{"compound": "1T-platinum disulfide", "space_group": "P-3m1, No. 164", "method": "rVV10", "max. Γ phonon freq. (computed cell) [cm-1]": 328.0}
{"compound": "RbK3Cu4O4", "space_group": "Imm2", "method": "HSE06 hybrid DFT", "max. Γ phonon freq. (computed cell) [cm-1]": 622.0, "excess enthalpy over a mechanical mixture of Cmcm KCuO and Cmcm RbCuO [meV/atom]": 4.049}
{"compound": "In₂Ge₂Ga₂Te₃Se₃", "space_group": "Amm2, No. 38", "method": "PET-MAD-S 1.6 (machine-learned potential)", "max. Γ phonon freq. (computed cell) [cm-1]": 180.5}
{"compound": "GaAl₃P₂NAs", "space_group": "Pm, No. 6", "method": "r2SCAN meta-GGA", "max. Γ phonon freq. (computed cell) [cm-1]": 613.1, "excess enthalpy over a mechanical mixture of Pm GaAl₃N₃As and Pm GaAl₃P₃As [meV/atom]": 115.1}
{"compound": "potassium aluminum thallium telluride (K₂AlTlTe₄)", "space_group": "I-42m, No. 121", "method": "HSE06 hybrid DFT", "max. Γ phonon freq. (computed cell) [cm-1]": 300.9, "excess enthalpy over a mechanical mixture of I4/mcm KTlTe₂ and I4/mcm KAlTe₂ [meV/atom]": 5.041}
{"compound": "tetragonal rutile tin dioxide", "method": "GGA-PBEsol", "max. Γ phonon freq. (computed cell) [cm-1]": 733.0}
{"compound": "Cs₂Na₃LiAsP", "space_group": "Pm, No. 6", "method": "SG4", "max. Γ phonon freq. (computed cell) [cm-1]": 292.9, "excess enthalpy over a mechanical mixture of Pm Cs₂Na₃LiAs₂ and Pm Cs₂Na₃LiP₂ [meV/atom]": 2.567}
{"compound": "CdAsP", "space_group": "I212121", "method": "r2SCAN meta-GGA", "max. Γ phonon freq. (computed cell) [cm-1]": 364.2, "excess enthalpy over a mechanical mixture of I4122 CdAs₂ and I4122 CdP₂ [meV/atom]": 22.39}
{"compound": "Cs₂Sb₂STe₂Se", "space_group": "P1, No. 1", "method": "r2SCAN meta-GGA", "max. Γ phonon freq. (computed cell) [cm-1]": 335.5}
{"compound": "Ag₂GaBTe₂Se₂", "space_group": "C2, No. 5", "method": "GGA-PBEsol", "max. Γ phonon freq. (computed cell) [cm-1]": 525.0, "excess enthalpy over a mechanical mixture of I-4 Ag₂GaBSe₄ and I-4 Ag₂GaBTe₄ [meV/atom]": 12.03}
{"compound": "C16 NiZr2", "space_group": "I4/mcm", "method": "SevenNet-l3i5 (machine-learned potential)", "max. Γ phonon freq. (computed cell) [cm-1]": 207.2}
{"compound": "theta-manganese mononitride", "system": "+0.8% biaxial strain in the (001) plane", "method": "MACE-MPA-0 (machine-learned potential)", "max. Γ phonon freq. (computed cell) [cm-1]": 323.4, "elastic strain energy [meV/atom]": 0.701, "mean biaxial stress (tension positive) [GPa]": 1.564}